Calculated properties

formula	symmetry	method	bulk modulus [GPa]
MoCrB8	P2/m, #10	r2SCAN meta-GGA	259